transition-state theory on r2SCAN+rVV10 gives the reaction O-[C5H13O2Si]* + HfCp(NMe2)3 → O-Hf(C5H5)(NMe2)2* + [C5H13O2Si]NMe2 (HfCp(NMe2)3 = (cyclopentadienyl)tris(dimethylamido)hafnium) at a full inhibitor layer of trimethoxy(propyl)silane (bound by Si(nPr)(OMe)3 + H* → SiC5H13O2* + CH4O; 2.8 per nm²) on amorphous SiO₂ film surface with an areal OH density of 4.1/nm² (cell footprint 1.45 nm², gas pressure set to 10 Pa) (remark: not checked against measurements; from a constrained structure, not a true saddle; one patch of a glass that a learned potential made; the final products' energy is unknown; the slab has a lower form; with estimated vibrations) a log10 of the net rate per site in s⁻¹ at 150 °C, for this reaction in the absence of competing ones of -48.7, a log10 of the net rate per site in s⁻¹ at 250 °C, for this reaction in the absence of competing ones of -40.4 and a log10 of the net rate per site in s⁻¹ at 350 °C, for this reaction in the absence of competing ones of -34.7.